First-principles data

Task: estimate the rev-vdW-DF2 result for the reaction CoCp(CO)2* → CoCp(CO)* + CO* on Co/Si-terminated CoSi2(110) (remark: it probably has a faster way to split).
Answer: Co-C distance in the transition state (breaking bond) 2.19 Å, magnitude of the transition state's imaginary frequency (rigid slab) 128 cm-1, net Bader charge on the adsorbate in the transition state -0.89 e and zero-point correction to the forward barrier -0.02 eV